formula	system	method	remark	film–electrode spacing, measured from the outermost cations to the first electrode plane [Å]	buckling of the interfacial electrode plane [Å]	net charge of the nearer electrode half by Bader partitioning, normalised to interface area [e/nm²]	average Bader charge of the film's outermost O atoms [e]	height of the film's outermost O atom relative to its last cation plane [Å]
a shorted capacitor of polar (Pca21) Hf0.5Zr0.5O2 (111) between Ir(111) electrodes	6 cation planes thick, ordered alloy, fcc Ir strained to fit the film, abrupt single-domain model, polarization counted from cubic fluorite, with 1/2 O added for each outermost cation at its top interface, polarized away from the top interface, at the interface that the polarization points toward	r2SCAN+rVV10	not checked against measurements	2.81	0.19	-1.12	-1.24	0.81